DFT results

Q: What does r2SCAN give for an In atom (bonded to 5 O; 3.68 Å from the defect) at interstitial H (charge +1; as a hydroxyl; nearest metals Ga at 2.3 Å, Zn at 2.5 Å, Zn at 2.5 Å, In at 2.6 Å and Zn at 2.7 Å) in amorphous-phase InGaZnO₄ (remark: such values missed their lab check, which had only other elements; a learned potential made the glass)?
A: The ¹¹⁵In quadrupole coupling C_Q (eQV_zz/h) is 251 MHz and the EFG tensor asymmetry is 0.29.